Simulation summary

compound; space group; case; functional; remark; result
Pb2CdTe3; Immm; (001) surface, 13.2 Å film; HSE06; doubtful: it includes the strain energy of another functional's geometry; surface energy σ 0.25 J/m^2
Ta3Ge2(100) surface; P4/mbm; 6.8 Å slab; HSE03; doubtful: it includes the strain energy of another functional's geometry; surface energy σ 2.30 J/m^2
Mg4IrRh3; R-3m; -; HSE06; doubtful: it includes the strain energy of another functional's geometry; heat of formation -0.54 eV per atom
NpAl3; Pm-3m; neutral Al vacancy, 32-atom cell; PBEsol; not the ground state; "average outward displacement of the defect's nearest neighbors 0.000 Å; largest displacement magnitude among host-lattice atoms 0.113 Å"
IrLiCs2Br6; P-3m1; point defect Cl_{Br}, 1-in-18 replacement; HSE06; -; "calculated widest band gap in the vicinity of the Fermi level 3.215 eV; calculated occupied-unoccupied gap 3.215 eV"
MnCa2I6; -; 2D form; PBEsol+U; -; maximum local spin moment 4.584 Bohr magnetons
Pt3Te8; R-3; -; optB88-vdW; -; density of electronic states g(E) within roughly 0.4 eV on either side of the Fermi level 0.490 states/eV per atom
beta-MoSi2; P6_222; point defect As_{Mo}, 1-in-9 replacement; r2SCAN; -; "lattice constant a 4.644 Å; c-axis length 6.583 Å; ⟨d⟩ from the doped site to its 10 NNs 2.701 Å; per-atom volume change ΔV/V0 2.671 %"